Task: estimate the r2SCAN result for polar orthorhombic (Pca21) ZrO2 with Dy on 6.25% of the cation sites and compensating vacancies on 1.56% of the O sites (stress-free, one quasi-random Zr30Dy2O63 cell, uniform polarization reversal with the polar and spacer layers swapping roles) (remark: the same calculation in r2SCAN+rVV10 missed its lab check; real films switch at far lower fields).
Answer: intrinsic coercive field from the path's steepest slope (forward) 7.1 MV/cm and intrinsic coercive field from the path's steepest slope (backward) 5.5 MV/cm